- CaV2O6 [C2/m], tin substitutional on vanadium (Sn_V), site fraction 1/6: TPSSh (remark: doubtful) calculated widest gap in the density of states around EF 1.896 eV